Simulation summary

When interstitial Li paired with C replacing As in zinc-blende gallium(III) arsenide (charge 0, atom: Li with 1 C at 2.21 Å, 3 As at 2.49 Å and 6 Ga at 2.62 to 2.95 Å, part of the defect) is calculated with PBEsol ΔSCF on r2SCAN geometries (remark: such values missed their lab check, which had only other elements; one k-point can split like atoms by about 0.3 eV; less sure, as charge may have moved towards the hole), the Li 1s binding energy minus that of lithium substituting for gallium in charge state -2 is 2.33 eV.